{"compound": "amorphous indium gallium zinc oxide with an atomic ratio of In:Ga:Zn = 2:1:3", "system": "12 Ga atoms, quenched, defect-free, sample ID 7", "method": "r2SCAN with semicore states", "remark": "such values missed their lab check; a learned potential made the glass", "mean absolute ⁷¹Ga quadrupolar coupling constant C_Q over all sites [MHz]": 17.4, "site-averaged magnitude of the ⁷¹Ga NMR quadrupolar coupling C_Q (11 sites with 4 O in the first coordination shell) [MHz]": 17.0}
{"compound": "amorphous In-Ga-Zn oxide (In:Ga:Zn = 3:2:1)", "system": "24 Ga atoms, defect-free, quenched sample 4", "method": "LAK on r2SCAN geometries", "remark": "such values missed their lab check; a learned potential made the glass", "mean absolute ⁷¹Ga quadrupolar coupling constant C_Q over all sites [MHz]": 18.0, "site-averaged magnitude of the ⁷¹Ga NMR quadrupolar coupling C_Q (14 sites with 4 O in the first coordination shell) [MHz]": 15.3, "site-averaged magnitude of the ⁷¹Ga NMR quadrupolar coupling C_Q (10 sites with 5 O in the first coordination shell) [MHz]": 21.9}